Calculated properties

Formula & Case & Theory & Remark & ¹⁷O QCC (C_Q) [MHz] & Electric field gradient asymmetry parameter \\
\hline
amorphous In-Ga-Zn oxide (In:Ga:Zn = 3:2:1) & O atom (bonded to 2 In and 2 Ga; 2.38 Å from the defect) at interstitial H (charge -1; as a hydroxyl; nearest metals In at 2.6 Å, In at 2.6 Å, Ga at 2.7 Å, In at 2.7 Å and Ga at 3.0 Å) & r²SCAN & such values missed their lab check; a learned potential made the glass; it may ionize in a larger cell; metals trap two of the electrons, and in HSE06 such forms are almost never as stable as charge +1 & 2.71 & 0.26 \\